First-principles data

At the HSE06@PBE level, the (001) surface of galena (PbS) [Fm-3m] (14.8 Å film) shows a calculated band gap E$_{g}$ of 1.23 eV. In the lab, bulk PbS (Fm-3m) shows a band gap of 0.4 eV (bulk).